Within B3LYP-D4/C-PCM, the intermediate in the aqueous cleavage of the Ge-O bond of Ge(GeH3)(OH)2-OGeH3 (a cluster model of germanium's native oxide) by HF2⁻ (3 further explicit waters, etchant at 1 mol/L, associative path; at this point: adduct) is found to have a Ge–O distance to the leaving group of 1.959 Å, a Ge-F bond length (entering group) of 1.944 Å and an angle θ between the newly formed bond and the bond to the leaving group (LG) of 173 °. TS1 (aqueous Ge–O cleavage by HF2⁻, Ge(OGeH3)2(OH)-OGeH3 cluster model of GeO2) (3 further explicit waters, etchant at 1 mol/L, associative path; at this point: Ge-F forms) was studied in B3LYP-D4/C-PCM, where its Ge–O distance to the leaving group equals 1.761 Å, its unsigned wavenumber of the imaginary mode equals 84 cm-1, its forming Ge–F bond distance equals 2.484 Å and its attack angle relative to the bond to the leaving group equals 81 °.